DFT results

Formula & Symmetry & System & Functional & E$_{vac}$ − E$_{F}$ [eV] \\
\hline
YPdBi & P4/nmm & (001) slab & r2SCAN+rVV10 & 3.3 \\
RhPt$_{4}$SnP & P4/mmm & (112) slab & r²SCAN & 5.1 \\
YAuPb & F-43m & (100) surface & r2SCAN+rVV10 & 3.7 \\
LaRh$_{2}$Ge$_{2}$ & I4/mmm & (001) slab, different surface termination & r²SCAN & 2.1 \\
La$_{4}$Ru$_{3}$Al$_{5}$ & Amm2 & (010) slab & r²SCAN & 3.2 \\
SrRh$_{3}$B$_{2}$ & P6/mmm & (10$\bar{1}$0) slab & GGA-PBE & 2.7 \\
Ir$_{2}$GaB$_{2}$ & I4/mmm & (103) slab & GGA-PBE & 5.0 \\
Cu3Au-type Pt$_{3}$Sn & - & (111) slab & r2SCAN+rVV10 & 5.3 \\
TiPdPt$_{2}$ & P4/nmm & (112) slab & r²SCAN & 5.0 \\
TiPt & Cmcm & (111) slab & GGA-PBE & 4.3 \\
Li$_{2}$PdSb & Fm$\bar{3}$m & (111) slab & r²SCAN & 3.8 \\
Ba2Pd2In & Immm & (011) surface & r²SCAN & 2.2 \\
TiIr & Cmcm & (001) surface & GGA-PBE & 4.4 \\
RaPt & P6$_{3}$/mmc & (10$\bar{1}$0) slab & r²SCAN & 1.9 \\
SrRhGa & P2$_{1}$3 & (210) slab & r2SCAN+rVV10 & 3.3 \\
RbLu$_{4}$In$_{5}$ & P4/mmm & (001) slab & GGA-PBE & 1.9 \\
HfBe$_{2}$ & P6/mmm & (11$\bar{2}$2) slab & r²SCAN & 4.0 \\
V$_{2}$AlC MAX phase & - & (10$\bar{1}$0) slab & r2SCAN+rVV10 & 4.4 \\
PtAg2 & P-3m1 & (10-10) surface & r²SCAN & 4.5 \\
CsNi$_{5}$InSe$_{2}$ & P4/mmm & (001) slab, spin-paired calculation & GGA-PBE & 1.2 \\
NaNiGe & P4/nmm & (001) slab, spin-paired calculation & r2SCAN+rVV10 & 2.0 \\
CrB-type NiB & - & (010) slab, spin-paired calculation & r²SCAN & 5.1 \\
SrAuPb & F-43m & (100) surface & r²SCAN & 3.6 \\
B2 PdCu & Pm$\bar{3}$m & (210) slab & r²SCAN & 4.8 \\